r²SCAN+rVV10 predicts that the (011) surface of F3IO in No. 19 (terminated by F over F and F, from the bulk band edges) has an ionization potential of 8.40 eV.

hybrid DFT (HSE06) predicts that the (010) surface of CdSe2Zn in No. 31 (terminated by Zn over Se, from the bulk band edges) has an ionization potential of 6.24 eV.

hybrid DFT (HSE06) predicts that the (10-11) surface of As3HSr5 in No. 193 (terminated by a half layer of Sr2H over As, from the bulk band edges) has an ionization potential of 2.96 eV.

DFT (r2SCAN) gives the (001) surface of La11O24Y5 in No. 5 (terminated by LaO2 over La2O, from the bulk band edges) an ionization potential of 4.12 eV.

hybrid DFT (HSE06) predicts that the (101) surface of C3H4KN3OS3 in P-1 (ending in NS3 over C3H3N, from the bulk band edges) has an ionization potential of 6.33 eV.

hybrid DFT (HSE06) gives the (110) surface of BaF6Te in No. 43 (terminated by 2 F (out of 3 F) over a half layer of F, a half layer of Te, BaF, F, F, a half layer of F, F (out of 3 F) and 2 F, from the bulk band edges) an ionization potential of 9.65 eV.

r²SCAN+rVV10 gives the (0001) surface of Sb2Se2Te in No. 166 (terminated by Se over Sb, from the bulk band edges) an ionization potential of 5.29 eV.

hybrid DFT (HSE06) predicts that the (010) surface of Ag2O3Te in No. 14 (terminated by O over Ag, from the bulk band edges) has an ionization potential of 7.18 eV.

hybrid DFT (HSE06) predicts that the (10-1) surface of Ca4O9Ru2 in No. 14 (terminated by CaO0.5 (out of Ca3O) over a half layer of O, 3 O, CaRu2, 3 O, O and Ca3O, from the bulk band edges) has an ionization potential of 5.29 eV.

hybrid DFT (HSE06) predicts that the (110) surface of rock salt BrNa in No. 225 (terminated by a half layer of BrNa over BrNa, from the bulk band edges) has an ionization potential of 7.07 eV.

hybrid DFT (HSE06) gives the (0001) surface of Cu2Mn3NiO8 in No. 166 (terminated by a half layer of Ni over Cu, from the bulk band edges) an ionization potential of 4.19 eV.

r²SCAN+rVV10 predicts that the (011) surface of RbBaPS4 in Pnma (ending in Rb over S, from the bulk band edges) has an ionization potential of 4.68 eV.

hybrid DFT (HSE06) predicts that the (10-1) surface of N6Sc5Y in No. 12 (terminated by N6Sc5Y over N6Sc5Y, from the bulk band edges) has an ionization potential of 3.96 eV.

DFT (r2SCAN) predicts that the (11-20) surface of Ba2Mg12Sn7 in No. 147 (terminated by a half layer of Ba2Sn over Mg, from the bulk band edges) has an ionization potential of 3.02 eV.

r²SCAN+U predicts that the (110) surface of NiO3Se in No. 62 (terminated by a half layer of Se2O2 over O, from the bulk band edges) has an ionization potential of 6.87 eV.

hybrid DFT (HSE06) gives the (011) surface of orthorhombic B12C2Mg (terminated by 2 B over Mg, from the bulk band edges) an ionization potential of 5.75 eV.